Computed values

Task: estimate the r2SCAN-D4//ωB97X-D3(BJ) result for the gas-phase reaction MoO2Br2 + Si(OH)3(Si(OH)3) → MoO2(Si(OH)3)Br + SiBr(OH)3 (second reactant: a molecular model of an oxygen vacancy, which is an Si-Si bond; surface modeled: silica) (remark: not checked against measurements; a species has a lower, rearranged form).
Answer: enthalpy change from reactants to products at 298 K 17.8 kJ mol⁻¹

Task: estimate the PBE0-D3(BJ)//ωB97X-D3(BJ) result for the protolytic elimination of HI from TiI4 + CH3SH to form Ti(CH3S)I3 in the gas phase (remark: the same calculation in ωB97M-V missed its lab check on transition metals' reaction enthalpies).
Answer: enthalpy change from reactants to products at 298 K 34.8 kJ mol⁻¹